Computed values

Na3Mn2SbO6 in C2/m was studied in r2SCAN+U, where its calculated band gap equals 1.8 eV.

LiCaCrF6 in P-31c was studied in r2SCAN+U, where its calculated band gap equals 4.3 eV.

Within r²SCAN, Ca3Cu2O5 in Immm is found to have a calculated band gap of 0.9 eV.

CrO(SeO4) in P-1 was studied in r²SCAN, where its calculated band gap equals 0.4 eV.